First-principles data

[r²SCAN+D3(BJ)] Ag2Cu4AsPS8 (space group Pm) (remark: doubtful: it includes the strain energy of another functional's geometry): energy of mixing from AgCu2PS4 and AgCu2AsS4 in the Pmn21 structure = 1.589 meV/atom